First-principles data

cyclic CH(SiH₃)CHCHCHCH adsorbed on Si-terminated Mo₅Si₃(110); rev-vdW-DF2 (remark: this method missed its lab check on binding energies; some starts fell apart, so it may be short-lived); harmonic Gibbs free energy of adsorption at 10 Pa and 200 °C: -0.30 eV; harmonic Gibbs free energy of adsorption at 10 Pa and 300 °C: 0.02 eV; harmonic Gibbs free energy of adsorption at 10 Pa and 400 °C: 0.33 eV